Compound  Symmetry  Case  Functional  Remark  Result
corundum (aluminium oxide)  -  (N_O–Va_Al) defect complex, most stable configuration of each charge state  HSE06  the supercell may bias an open shell's anisotropy; not checked against measurements  rate of change of the formation energy with equibiaxial tensile strain in (001), charge -3, Fermi level at the top of the valence band -417 meV/%; dE_f/dε for uniaxial stress ∥ [100] (ε > 0 in tension, q = -3, EF = E_VBM, min. over orientations) -152 meV/%; maximum strain derivative of the defect formation energy over orientations, uniaxial tension along [100], charge state -3, Fermi level at the VBM -136 meV/%
monoclinic HfO2  P21/c  C on O's site, in its lowest form at each charge  HSE06  the supercell may bias an open shell's anisotropy; not checked against measurements  rate of change of the formation energy with equibiaxial tensile strain in (001), charge +1, Fermi level at the top of the valence band -85 meV/%; linear coefficient of E_f(ε) for uniaxial stress in the [100] direction, ε > 0 in tension, charge state +1, εF at the VBM -18 meV/%
IGZO  P2/m, #10  (Ga_Zn–Li_Zn) defect complex, ordered cation sublattice, most stable configuration taken separately for each charge state  HSEsol  the supercell may bias an open shell's anisotropy; not checked against measurements  rate of change of the formation energy with equibiaxial tensile strain in (001), charge +1, Fermi level at the top of the valence band 115 meV/%; linear coefficient of E_f(ε) for uniaxial stress in the [100] direction, ε > 0 in tension, charge state +1, εF at the VBM 20 meV/%
alpha-quartz SiO2  P3221  interstitial F, in its lowest form at each charge  HSE06  the supercell may bias an open shell's anisotropy; not checked against measurements  strain derivative of the formation energy in charge state 0 under tensile biaxial strain in the (001) plane -112 meV/%; dE_f/dε for uniaxial stress ∥ [100] (ε > 0 in tension, q = 0, min. over orientations) -87 meV/%; dE_f/dε for uniaxial stress ∥ [100] (ε > 0 in tension, q = 0, max. over orientations) -29 meV/%
monoclinic gallia  -  point defect Au_Ga, most stable configuration of each charge state  r2SCAN  the supercell may bias an open shell's anisotropy; not checked against measurements  rate of change of the formation energy with equibiaxial tensile strain in (001), charge +1, Fermi level at the top of the valence band -97 meV/%; linear coefficient of E_f(ε) for uniaxial stress in the [100] direction, ε > 0 in tension, charge state +1, εF at the VBM 14 meV/%
monoclinic zirconium oxide  P21/c, #14  point defect Cr_Zr, most stable configuration of each charge state  r2SCAN  the supercell may bias an open shell's anisotropy; not checked against measurements  rate of change of the formation energy with equibiaxial tensile strain in (001), charge -1, Fermi level at the top of the valence band 81 meV/%; linear coefficient of E_f(ε) for uniaxial stress in the [100] direction, ε > 0 in tension, charge state -1, εF at the VBM -28 meV/%
beta-silicon nitride  -  (B_Si–C_N) defect complex, most stable configuration of each charge state  DD-r²SCAN  the supercell may bias an open shell's anisotropy; not checked against measurements  rate of change of the formation energy with equibiaxial tensile strain in (001), charge +1, Fermi level at the top of the valence band -215 meV/%; dE_f/dε for uniaxial stress ∥ [100] (ε > 0 in tension, q = +1, EF = E_VBM, min. over orientations) -85 meV/%; maximum strain derivative of the defect formation energy over orientations, uniaxial tension along [100], charge state +1, Fermi level at the VBM -23 meV/%